r2SCAN+SOC run on InAu2Sb (space group Pm) finished: energy of formation = -0.13 eV per atom